First-principles data

| Formula | Symmetry | Case | Method | Remark | Result |
|---|---|---|---|---|---|
| zinc-blende GeSi | F-43m | F on Ge's site | DD-RSH-CAM | - | distance between F and its nearest neighbor Si in the +1 charge state 1.60 Å; F dopant offset from the lattice site at q = +1 0.93 Å; distance between F and its nearest neighbor Si in the 0 charge state 1.59 Å; F dopant offset from the lattice site at q = 0 1.04 Å; distance between F and its nearest neighbor Si in the -1 charge state 1.61 Å; F dopant offset from the lattice site at q = -1 1.28 Å |
| sinoite (Si2ON2) | - | fluorine dopant on a nitrogen site | r²SCAN | - | distance between F and its nearest neighbor Si in the -2 charge state 1.93 Å; F dopant offset from the lattice site at q = -2 1.93 Å |
| diamond cubic Si | - | fluorine interstitial defect | HSE | - | distance between F and its nearest neighbor Si in the +1 charge state 1.75 Å |
| Si2CN4 | Aea2, no. 41 | fluorine interstitial defect | DD-RSH-CAM | the guest may have taken a host atom's site | distance between F and its nearest neighbor Si in the 0 charge state 1.55 Å |